Crystal  Symmetry  Case  Method  Total energy per atom referenced to zero strain [meV per atom]  Mean in-plane normal stress in the tension-positive convention [GPa]
triclinic Mg6SO3Se2  P1, no. 1  (100) in-plane biaxial strain of +1%  DFT (PBEsol)  1.397  1.294